Simulation summary

At the r2SCAN meta-GGA level, a 2D slab of Sb2SnTe4 (two layers, parallel, Te over Sb) shows a valence band maximum below the vacuum level of 4.73 eV.
At the r2SCAN meta-GGA level, ordered Cd0.5Zn0.5Se0.5S0.5 (Pmm2) (1 + 1 superlattice) shows a m_e* of 0.13 m₀.